A substitutional Ga impurity at the Si site (Ga(Si)) (site 4 of 8) in Si8CGe7 in Pm (6.25% Ga substitution) was studied in GFN1-xTB (tight binding), where its density of states within about 0.4 eV of the Fermi level equals 0.252 states/eV per atom.
The (0001) face of V4W in R-3m (film 13.0 angstroms in thickness) was studied in LDA, where its work function equals 4.09 eV.
Experiment gives Ta2O5 (phase not stated) an electron affinity of 3.2 eV. Within r2SCAN, the (110) face of B-ditantalum pentoxide (film 9.1 angstroms in thickness) is found to have an electron affinity of 3.38 eV.
Within r2SCAN, the (11-20) face of Cr2GaC (chromium gallium carbide) in R-3m (film 7.1 angstroms in thickness) (remark: doubtful) is found to have a work function of 4.24 eV.
The (001) face of rock-salt scandium monoarsenide (film 16.2 angstroms in thickness) was studied in r2SCAN+SOC, where its work function equals 4.35 eV.
Within HSE06, the (110) surface of Ca3Mg2Al in P4/mmm (5.4 Å film) is found to have a computed band gap of 0.00 eV.
Within LDA, the (110) face of In2Sn in C2/m (film 8.4 angstroms in thickness) (remark: doubtful: it includes the strain energy of another functional's geometry) is found to have a surface energy of 0.45 J/m2.
Within LDA, a substitutional vanadium impurity at the Si site in orthorhombic magnesium silicon nitride (1/8 substitution) (remark: doubtful: it includes the strain energy of another functional's geometry) is found to have a substitution energy of 2.18 eV.
MnNiV2O7 in C2 was studied in HSE12 (remark: not the ground state; doubtful: it includes the strain energy of another functional's geometry), where its energy of mixing from Ni2V2O7 and Mn2V2O7 in the C2/m structure equals -3.246 meV/atom.
A substitutional As impurity at the P site (As(P)) (site 2 of 2) in LiTiP2O7 (lithium titanium pyrophosphate) in P21 (1/8 substitution) was studied in PBEsol, where its substitution energy equals 2.36 eV.
Within PBEsol, In6Sn in R-3 is found to have a density of states within about 0.2 eV of the Fermi level of 0.459 states/eV per atom, a shear modulus (Hill average) of 6.13 GPa, a Young's modulus (Hill average) of 17.59 GPa, an elastic constant C11 of 56.78 GPa, an elastic constant C12 of 41.17 GPa and an elastic constant C13 of 33.62 GPa.
Within PBEsol, a substitutional Ge impurity at the Al site (Ge(Al)) in Mg6GaAl in P4/mmm (1/4 substitution) is found to have a substitution energy of -0.47 eV.
Within HISS, Zn3Al5 in R-3m is found to have a bulk modulus of 85 GPa.
The (100) face of VRh2Pt in Ama2 (film 8.6 angstroms in thickness) was studied in HISS (remark: doubtful: it includes the strain energy of another functional's geometry), where its surface energy equals 2.34 J/m2.
Within SevenNet-l3i5 (machine-learned potential), Li4BaAs2 in R-3m is found to have a lowest optical phonon at the zone centre (negative if imaginary) of 71.37 cm⁻¹.
Within r2SCAN+SOC, a substitutional Zr impurity at the Y site (Zr(Y)) (next to 3 P and 3 Te) in Y8P3Te4Se in R-3m (1/16 substitution) is found to have a density of states within about 0.4 eV of the Fermi level of 0.363 states/eV per atom.